DFT results

formula	space group	system	method	remark	result
AgPS$_4$	P$\bar{1}$, #2	V$_{S}^{0}$ (site 2 of 4), 36-atom supercell, elemental reference states	rVV10	-	formation energy 0.83 eV
Ba$_4$SnGeO$_8$	Pm, #6	-	rigid-ion Morse (force field)	-	transverse speed of sound in a polycrystal 1.874 km/s; elastic Debye temperature 234.0 K
Hf3Zr3GeSi2	P-62m	-	r2SCAN	-	formation energy -0.68 eV/atom
CoPtNi$_2$SiGe	Imm2, #44	-	PET-OMat-S (machine-learned potential)	-	bulk modulus 186 GPa
LaAlO3	Imma	Ge substituting for Al, 12.5% Ge	r2SCAN	-	lattice constant a 5.380 Å; lattice constant b 7.558 Å; lattice constant c 5.383 Å; mean distance from the doped site to its 6 nearest neighbours 1.880 Å; change in volume per atom 0.352 %
Au$_3$Ag$_6$In$_2$	-	thin (001)-oriented layer, roughly 10 angstroms thick, using the ordered phase's crystallographic axes, outermost silver atoms replaced by bismuth	PBEsol	-	mean distance to the nearest neighbour 2.863 Å; height between the outermost atoms 9.672 Å; distance from a replaced site to the nearest atom of the rest of the film 2.943 Å
GeS	-	nanosheet	r2SCAN	doubtful	electron affinity 3.92 eV
Ca$_2$AgGaN	P2$_1$/m, #11	(001) face, film 7.4 angstroms in thickness	r2SCAN	-	surface energy 0.59 J/m2
D019 WIr$_3$	-	Y$_{W}$, with 16.7% yttrium	rVV10	-	density of states within about 0.4 eV of the Fermi level 0.522 states/eV per atom
Sc$_5$Se$_8$	C2/m, #12	-	r2SCAN	-	lattice constant a 12.66 Å; lattice constant b 7.723 Å; lattice constant c 9.092 Å
Ni$_2$VP$_3$	Pmc2$_1$, #26	-	MACE-MPA-0 (machine-learned potential)	-	formation energy -0.57 eV/atom
Sc$_4$BiTe$_2$Se	I4/mmm, #139	-	PBEsol	-	density of states within about 0.4 eV of the Fermi level 0.602 states/eV per atom; energy of mixing from Sc4BiTe3 and Sc4BiSe3 in the I4/mmm structure 13.90 meV/atom
NbS	P3m1, #156	Si$_{Nb}$, 1 in every 18 substituted	HSE06	-	substitution energy 3.09 eV
Rb$_2$KCu$_3$As$_2$	R$\bar{3}$m, #166	-	MS1	-	electron effective mass 0.49 m_e
Sn$_2$S$_3$Se	P$\bar{1}$, #2	nanosheet, 1L	rVV10	-	ionization potential 6.62 eV
SrIr2As2	I4/mmm	Al substituting for As, 1 in 10	r2SCAN	-	substitution energy -0.42 eV
Ba$_2$LaNbO$_6$	I4/m, #87	V$_{La}^{0}$, 40-atom supercell, elemental reference states	PBEsol	-	formation energy 11.77 eV
Rb$_2$AgCrCl$_6$	R$\bar{3}$, #148	Br$_{Cl}$, 1 in every 18 substituted	r2SCAN	-	lattice constant a 7.185 Å; lattice constant c 17.50 Å; mean distance from the doped site to its 2 nearest neighbours 2.651 Å; change in volume per atom 0.972 %
Y$_2$AlIr$_3$	R$\bar{3}$m, #166	-	PBEsol	-	reflectance at 589 nm 53.17 %; refractive index at 589 nm 3.480; extinction coefficient at 589 nm 3.107; refractive index at 193 nm 1.501; extinction coefficient at 193 nm 1.863
Sc$_4$Co$_3$Cu	P4/mmm, #123	-	r2SCAN	-	calculated band gap 0.00 eV
TmVO$_4$	I4$_1$/amd, #141	(110) face, film 5.0 angstroms in thickness	PBEsol+SOC	-	magnetic moment 0.30 μB/atom
TaNbAl$_2$	P4/mmm, #123	Mo$_{Ta}$, 1 in every 8 substituted	r2SCAN	-	density of states within about 0.4 eV of the Fermi level 0.473 states/eV per atom
FeCoGa	I4mm, #107	-	r2SCAN	-	density of states within about 0.2 eV of the Fermi level 0.527 states/eV per atom; mean Fermi velocity 4.670 10⁵ m/s; spin polarisation near the Fermi level -45.87 %; largest spin moment on one atom 2.833 μB
Hf$_3$GaO	Cmcm, #63	-	HSE06	-	formation energy -1.30 eV/atom
Ir$_7$NiSn$_4$	C2/m, #12	-	PBEsol	-	volume 15.6 Å³/atom
ZnAlSbTe	R3m, #160	-	LDA	-	hole mass (harmonic mean over directions) 0.169 m_e
Zr$_3$C$_2$	R$\bar{3}$m, #166	(11$\bar{2}$0) face, film 6.6 angstroms in thickness	r2SCAN	-	work function 3.02 eV
CaY$_8$	I4/mmm, #139	C$_{i}^{0}$, 27-atom supercell, Y-rich conditions	MACE-MPA-0 (machine-learned potential)	-	formation energy -0.93 eV
Sc2HfGe2	P4/mbm	(100) surface, 3.6 Å film	AM05	-	density of states within about 0.2 eV of the Fermi level 1.519 states/eV per atom
WO$_2$	Fm$\bar{3}$m, #225	Sc$_{W}$, 1 in every 8 substituted	PBEsol	-	substitution energy -6.73 eV
ScAlGe	I4/mmm	Zn substituting for Ge, 1 in 10	PBEsol	-	substitution energy 0.66 eV
NbPd14Au	P4/mmm	neutral Pd vacancy (site 2 of 5), 32-atom cell, from the pure elements	r2SCAN	-	formation energy 1.19 eV